DFT results

Calculations on Ba2CaS4Sr (space group P2/m) (+2.25% axial strain in the [100] direction) with sX-LDA yield a calculated energy band gap of 2.53 eV. With PBEsol, we obtain for GaHf4In (space group C2/m) an average DOS within approximately ±0.2 eV of the Fermi level of 0.598 states/eV per atom. Calculations on Zn2AsBr (space group I-42d) with r2SCAN yield a lowest optical phonon frequency at Γ (imaginary shown as negative) of 37.45 cm⁻¹, an average ε∞ of 6.338 and a long-wavelength refractive index n∞ averaged over polarisation directions of 2.518. Calculations on NbRhTaTi (space group F-43m) (using the TiTaMoRh cell parameters) with PBEsol yield a room-temperature resistivity of 19.8 micro-ohm cm. Calculations on NPSc2 (space group P4/mmm) (under 1.5 GPa pressure) with r2SCAN yield a unit-cell parameter a of 3.483 Å, a c of 4.971 Å, a density ρ of 3.715 g/cc, a mean nearest-neighbour (NN) spacing of 2.463 Å, a minimum first-shell distance around N of 2.463 Å and a maximum distance from N to its first-shell neighbors of 2.485 Å. With GAM, we obtain for As3BiGa4 (space group P-43m) (remark: without LO-TO splitting) a top zone-centre optical mode of 218 cm⁻¹. With PBEsol, we obtain for ScIn2AlN4 (space group I-4) a lowest optical phonon frequency at Γ (imaginary shown as negative) of 137.1 cm⁻¹, an average ε∞ of 6.571 and a long-wavelength refractive index n∞ averaged over polarisation directions of 2.563. With PET-MAD-S 1.6 (machine-learned potential), we obtain for CuTi2V (space group P42/mmc) a cell volume per atom of 14.4 A^3/atom.